First-principles data

## Si-doped cubic BN (F-43m) with 3.12% of the N sites substituted (2.7×10²¹ cm⁻³), neutral dopant in a 3m configuration, repeated periodically, cell clamped at the dopant-free r2SCAN lattice, SO coupling ignored
HSE06 on r2SCAN geometries results
remark: not checked against measurements; another form is close in energy, and other methods may prefer it
calculated mean energy of the second-lowest minority-spin in-gap impurity band relative to the VBM: 3.64 eV
calculated bottom of the second-lowest minority-spin impurity band in the forbidden gap, referenced to the valence band top: 3.49 eV
calculated E$_{max}$ of the second-lowest minority-spin gap-state band above the VB edge: 3.91 eV
filling fraction of the second-lowest in-gap impurity band in the minority-spin channel: 0.0 %
fraction on Si of the second-lowest minority-spin impurity band in the band gap: 28 %
projected weight on the silicon dopant's neighbours of the second-lowest minority-spin impurity band in the band gap: 34 %

## Cd-doped cubic BN (F-43m) with 1.56% of the B sites substituted (1.3×10²¹ cm⁻³), without spin-orbit coupling, periodic arrangement of neutral dopant atoms, undoped bulk r2SCAN cell dimensions
r²SCAN results
remark: not checked against measurements; the valence band edge is ill-defined
calculated mean energy of the second-lowest minority-spin in-gap impurity band relative to the VBM: 0.75 eV
calculated bottom of the second-lowest minority-spin impurity band in the forbidden gap, referenced to the valence band top: 0.66 eV
calculated E$_{max}$ of the second-lowest minority-spin gap-state band above the VB edge: 0.85 eV
filling fraction of the second-lowest in-gap impurity band in the minority-spin channel: 51 %
fraction on Cd of the second-lowest minority-spin impurity band in the band gap: 20 %
projected weight on the cadmium dopant's neighbours of the second-lowest minority-spin impurity band in the band gap: 42 %